First-principles data

Formula; System; Functional; Remark; Quadrupole coupling C_Q of ²H [MHz]; Field-gradient asymmetry η
amorphous InGaZnO4; "H atom (neighbours Ga at 1.60 Å (which has 3 O), Zn at 1.85 Å (4 O), Zn at 2.20 Å (2 O); nearest O at 2.67 and 2.68 Å) at an O vacancy holding one H (charge -1; as H on metal; the missing O was bonded to 1 Ga and 2 Zn; nearest metals Zn at 1.9 Å, Ga at 2.0 Å, Zn at 2.1 Å, Ga at 2.6 Å and Zn at 2.9 Å)"; DFT-r2SCAN; "such values missed their lab check, which had only other elements; a learned potential made the glass; metals trap two of the electrons, and in HSE06 such forms are almost never as stable as charge +1; includes a lasting rearrangement of the glass"; 0.073; 0.29